Calculated properties

crystal & space group & case & functional & remark & result \\
\hline
LaCuO & No. 129 & using the LaAuO cell parameters & r2SCAN & - & ⟨d$_{NN}$⟩ 2.563 Å; average nearest-neighbor distance at the 9-coordinate Cu site 3.239 Å \\
RbZnAs & No. 129 & using the KZnAs cell parameters & HSE06 & - & ⟨d$_{NN}$⟩ 2.848 Å; average nearest-neighbor distance at the 9-coordinate Rb site 3.463 Å \\
ZnIn$_2$Se$_4$ (zinc indium selenide) & No. 111 & biaxially strained by +2% in the (001) plane, cell otherwise fixed & HSE06 & - & ⟨d$_{NN}$⟩ 2.541 Å; shortest In–neighbor distance in the first coordination shell 2.624 Å; first-shell In bond distance (max.) 2.624 Å \\
MgHgTe$_2$ & No. 156 & using the CdHgTe$_2$ cell parameters & r2SCAN & - & ⟨d$_{NN}$⟩ 2.836 Å; average nearest-neighbor distance at the 4-coordinate Mg site 2.825 Å \\
brookite TiO2 & Pbca & +6.75% shear strain between [100] and [001] & HSE06 & - & ⟨d$_{NN}$⟩ 1.869 Å; shortest Ti–neighbor distance in the first coordination shell 1.829 Å; first-shell Ti bond distance (max.) 2.106 Å \\
KScO$_2$ & No. 194 & using the KLuO$_2$ cell parameters & r2SCAN & - & ⟨d$_{NN}$⟩ 2.364 Å; average nearest-neighbor distance at the 6-coordinate Sc site 2.214 Å \\
GeSi$_4$C$_4$Sn & No. 82 & uniaxial [001] strain of +1.5%, laterally clamped & r2SCAN & - & ⟨d$_{NN}$⟩ 1.989 Å; shortest Si–neighbor distance in the first coordination shell 1.922 Å; first-shell Si bond distance (max.) 1.945 Å \\
hexagonal boron nitride & - & [1$\bar{1}$00], [0001] shear strain component = +4.5% & r²SCAN+rVV10 & - & ⟨d$_{NN}$⟩ 1.444 Å; shortest B–neighbor distance in the first coordination shell 1.444 Å; first-shell B bond distance (max.) 1.444 Å \\
RbLiZnO$_2$ & No. 156 & using the KLiZnO$_2$ cell parameters & r2SCAN & - & ⟨d$_{NN}$⟩ 2.106 Å; average nearest-neighbor distance at the 18-coordinate Rb site 3.084 Å \\
Cd$_2$Sn$_2$P$_3$Sb & No. 5 & biaxially strained by +4.5% in the (010) plane, cell otherwise fixed & r2SCAN & - & ⟨d$_{NN}$⟩ 2.652 Å; shortest Cd–neighbor distance in the first coordination shell 2.654 Å; first-shell Cd bond distance (max.) 2.873 Å \\
IrRhCdPb & F-43m & on the lattice of IrRhCdGa & r2SCAN & - & ⟨d$_{NN}$⟩ 2.690 Å; average nearest-neighbor distance at the 8-coordinate Pb site 2.690 Å \\
CuInO$_2$ (copper indium oxide) & No. 166 & using the CuTlO$_2$ cell parameters & r2SCAN & - & ⟨d$_{NN}$⟩ 1.969 Å; average nearest-neighbor distance at the 6-coordinate In site 2.264 Å \\
BeAu2SnS4 & I-4 & on the lattice of BeAg2SnS4 & r2SCAN & - & ⟨d$_{NN}$⟩ 2.273 Å; average nearest-neighbor distance at the 4-coordinate Au site 2.537 Å \\
Hg$_2$Zn$_3$S$_2$Te$_3$ & No. 160 & [1$\bar{1}$00], [11$\bar{2}$0] shear strain component = +4.5% & r2SCAN & - & ⟨d$_{NN}$⟩ 2.515 Å; shortest S–neighbor distance in the first coordination shell 2.312 Å; first-shell S bond distance (max.) 2.608 Å \\
Ga$_2$AlBN$_4$ & No. 111 & [100], [001] shear strain component = +2.25% & r2SCAN & - & ⟨d$_{NN}$⟩ 1.743 Å; shortest B–neighbor distance in the first coordination shell 1.634 Å; first-shell B bond distance (max.) 1.658 Å \\
MgSnP$_2$ & No. 122 & uniaxial [110] strain of +3.6%, laterally clamped & r2SCAN & - & ⟨d$_{NN}$⟩ 2.544 Å; shortest Mg–neighbor distance in the first coordination shell 2.570 Å; first-shell Mg bond distance (max.) 2.602 Å \\
BaHfAs$_2$O$_8$ & No. 12 & - & r2SCAN & doubtful: two programs disagree under PBEsol & ⟨d$_{NN}$⟩ 1.800 Å \\
HfTiTa4 & F-43m & on the lattice of HfZrTa4 & r2SCAN & - & ⟨d$_{NN}$⟩ 2.924 Å; average nearest-neighbor distance at the 16-coordinate Ti site 3.283 Å \\
Sc$_4$Te$_3$ & No. 166 & using the Sc$_4$Se$_3$ cell parameters & r²SCAN+rVV10 & - & ⟨d$_{NN}$⟩ 2.734 Å; average nearest-neighbor distance at the 6-coordinate Te site 2.741 Å \\
Lu$_2$Pd$_2$PBiO$_2$ & No. 99 & using the La$_2$Pd$_2$PBiO$_2$ cell parameters & r2SCAN & - & ⟨d$_{NN}$⟩ 2.362 Å; average nearest-neighbor distance at the 4-coordinate Lu site 2.279 Å \\
9R-BaRuO3 & R-3m & +3.6% shear strain between [1-100] and [11-20] & r2SCAN & - & ⟨d$_{NN}$⟩ 2.155 Å; shortest Ba–neighbor distance in the first coordination shell 2.831 Å; first-shell Ba bond distance (max.) 2.993 Å \\
BaZn2GaGe & I-4m2 & on the lattice of BaAu2GaGe & PBEsol & - & ⟨d$_{NN}$⟩ 2.804 Å; average nearest-neighbor distance at the 5-coordinate Zn site 2.656 Å \\
AlNbO$_4$ (aluminium niobate) & No. 109 & [001], [100] shear strain component = +0.75% & HSE06 & - & ⟨d$_{NN}$⟩ 1.888 Å; shortest Nb–neighbor distance in the first coordination shell 1.902 Å; first-shell Nb bond distance (max.) 2.062 Å \\
Rb$_2$MgI$_4$ & No. 139 & using the Cs$_2$MgI$_4$ cell parameters & r2SCAN & - & ⟨d$_{NN}$⟩ 3.219 Å; average nearest-neighbor distance at the 9-coordinate Rb site 4.035 Å \\